Calculated properties

rearranged form of amorphous InGaZnO4 with OH, then modified (added HCl: 5.2 per nm²), recoil ejection of ZnCl from the surface, kick along the outward normal to the group ZnCl as a whole, which has 1 Zn-O and 2 Zn-Cl bonds to the surface and whose Zn lies 1.47 Å below the highest atom, 1.16 nm² cell at 0 K by r2SCAN molecular dynamics (remark: not checked against measurements; a learned potential made the glass) => outward translational energy of desorbed ZnCl2 (estimated, 4.243 eV recoil) 0.09 eV, outward translational energy of desorbed ZnCl2 (estimated, 5.36 eV recoil) 1.02 eV, outward translational energy of desorbed ZnCl2 (estimated, 8.872 eV recoil) 3.71 eV